Simulation summary

Au2ZnSiSe2Te2 (C2, monoclinic) by HSE06 hybrid DFT → calculated direct gap E_g,dir 2.062 eV
AuCuHgSiS4 (I-4, tetragonal) by r2SCAN meta-GGA → calculated direct gap E_g,dir 0.344 eV
Al2Se2S (Cm, monoclinic), on the lattice of Ga2Se2S by rVV10 → calculated direct gap E_g,dir 1.683 eV
orthorhombic ZnSiN2 (Pna21), +3.6% shear strain between [001] and [100] by DSH (remark: doubtful: differences from other cells or methods may come from unequal k-meshes, smearings or other settings) → calculated direct gap E_g,dir 5.813 eV
RbAuSe (Cmcm, orthorhombic), on the lattice of CsAuSe by BEEF-vdW → calculated direct gap E_g,dir 1.694 eV
thortveitite-type YDS, +2% biaxial strain in the (001) plane by MGGAC → calculated direct gap E_g,dir 5.487 eV
2H-elemental silicon, +3% biaxial strain in the (10-10) plane by B3LYP → calculated direct gap E_g,dir 2.152 eV; vs experiment: unstrained Si (phase not stated): smallest direct gap 3.4 eV (4 K)
Cs2RbGaF6 (Fm-3m, cubic) by HSE06 hybrid DFT → calculated direct gap E_g,dir 8.508 eV